Q: What does GW (G0W0 from PBE) give for B1 strontia?
A: The theoretical energy gap is 5.05 eV.
As measured, it has a band gap of 5.7 eV.

Q: What does TPSS give for Ni4ZnAl3 [P4/mmm]?
A: The theoretical energy gap is 0.00 eV.

Q: What does rev-vdW-DF2 give for GeBi2Sb2Te7 [No. 164]?
A: The theoretical energy gap is 0.29 eV.

Q: What does HSE06@PBE give for Zr5S9Se [No. 156]?
A: The theoretical energy gap is 1.20 eV.

Task: estimate the r2SCAN0 result for stannite Cu2HgSnSe4 [I-42m] (+4.5% uniaxial strain along [001], other dimensions held).
Answer: theoretical energy gap 1.03 eV
When unstrained Cu2HgSnSe4 (stannite, I-42m) is measured, the band gap is 0.17 eV (300 K, direct).

Task: estimate the GGA-PBE result for Au3TaSe3S [No. 160].
Answer: theoretical energy gap 0.36 eV

Q: What does optB88-vdW give for potassium hexafluorostannate(IV) [No. 147]?
A: The theoretical energy gap is 4.70 eV.

Task: estimate the GGA-PBEsol result for Cu4In3GaO8 [No. 10] (at 6 GPa).
Answer: theoretical energy gap 0.53 eV